Computed values

The (010) facet of beta-lithium metagallate (t_film = 9.6 Å) was studied in SCAN (remark: doubtful: it includes the strain energy of another functional's geometry), where its surface energy γ equals 1.50 J/m².